When TiGe (space group P4/nmm) is calculated with PBEsol, the cell volume per atom is 15.9 Å3/atom.
When Ba2SnTiO6 (space group P4/mmm) (ε_biax = +1% in the (110) plane) is calculated with CHGNet 0.3.0 (machine-learned potential), the cell volume per atom is 14.1 Å3/atom.
When HfTaC2 (space group P-4m2) (ε_biax = +2% in the (100) plane) is calculated with PBEsol, the cell volume per atom is 14.9 Å3/atom.
When Li2HfMoO6 (space group R3) (ε_biax = +1.6% in the (0001) plane) is calculated with PET-OMat-S (machine-learned potential), the cell volume per atom is 11.9 Å3/atom.